Simulation summary

Zr4ZnGeC2 (P-6m2); GGA-PBEsol; DOS within ~0.2 eV of E_F: 0.570 states/eV per atom